Calculated properties

Compound  Symmetry  System  Functional  Remark  Result  experiment
HfSSe  C2/m  -  r2SCAN+D3(BJ)  -  mean spacing of the layers 6.092 Å  -
orthorhombic ordered Sn0.75Si0.25O2  No. 65  neutral O vacancy defect (VO) (next to 1 Si), pure-element reservoirs, 24-atom supercell  GGA-PBE  -  formation energy 3.6 eV  -
zincblende aluminum arsenide  No. 216  (110) facet, 12.2 Å slab  r²SCAN  -  electron affinity 4.2 eV  AlAs (zincblende, F-43m): electron affinity = 3.5 eV (298 K)
trigonal Se1 Te1 W1  No. 156  Sc-for-W substitution (ScW) (site 1 of 4), 1/12 substitution  PBE+D3(BJ)  -  substitution energy -1.3 eV  -
orthorhombic Hf1 O8 Si2 Sn1  No. 42  -  GGA-PBEsol  -  mean electron effective mass 1.12 electron masses  -
hexagonal titanium aluminide (TiAl)  No. 187  (11-20) facet, 4.3 Å slab  EAM (force field)  -  surface energy 1.3 J/m²  -
HfZrS2TeSe  C2  -  GGA-PBEsol  -  formation energy -0.9 eV per atom  -
orthorhombic Pb3 S2 Se1  No. 71  (010) facet, 9.0 Å slab  PET-MAD-S 1.6 (machine-learned potential)  -  surface energy 0.3 J/m²  -
orthorhombic strontium iodide (SrI2)  No. 62  (100) facet, 6.3 Å slab  GGA-PBE  -  ionization potential 6.4 eV  -
monoclinic NiFe intermetallic  No. 12  (100) facet, 8.2 Å slab  LDA  -  work function 4.9 eV  -
AlCu intermetallic  -  (100) thin film, thickness ≈ 11 Å  WC  doubtful  density of states within about 0.2 eV of the Fermi level 0.359 states/eV per atom  -
ScAlO3  R3c  -  rigid-ion Morse (force field)  -  bulk modulus 211 GPa  ScAlO3 (GdFeO3-type perovskite, Pnma): bulk modulus = 218 GPa (isothermal, from high-pressure compression)
TiTaSi4  C2  Mo substituting for Ti, 1 in 5  GGA-PBEsol  -  substitution energy 1.4 eV  -
D019 Mg0.25Cd0.75  -  (0001) facet, 10.0 Å slab  GGA-PBEsol  -  mean distance to the nearest neighbour 3.060 Å; distance between the film's outermost nuclei 7.816 Å; shortest distance between two atoms 3.046 Å  -
orthorhombic C1 Ge1 Si2  No. 31  (100) facet, 5.0 Å slab  r²SCAN  -  density of states within about 0.2 eV of the Fermi level 0.275 states/eV per atom  -
trigonal tin germanide (SnGe2)  No. 164  -  GGA-PBEsol  -  volume 27 Å³ per atom  -